{"formula": "cubic BP", "xc": "r2SCAN+rVV10", "shear modulus (VRH average) [GPa]": 174.2, "E_Hill [GPa]": 390.5, "total-energy difference E − E_P63/mmc [meV atom⁻¹]": -422.2, "ν (Hill average)": 0.120, "empirically predicted hardness HV [GPa]": 26.31, "expt.": "shear modulus = 136 GPa, Young's modulus = 324 GPa, Poisson's ratio = 0.19, microindentation hardness = 37 GPa (sphalerite (L.T.))"}
{"formula": "PbSnCl₄", "sg": "R-3m", "xc": "DFT-LDA", "calculated energy gap [eV]": 2.8}
{"formula": "TlSrHg₂", "sg": "Fm-3m", "xc": "PET-OMAD-S (machine-learned potential)", "remark": "without LO-TO splitting", "top zone-centre optical mode [1/cm]": 111}
{"formula": "CdCo2O3", "sg": "C2/m", "xc": "PBEsol+U", "maximum atom-resolved spin moment [Bohr magnetons]": 2.698}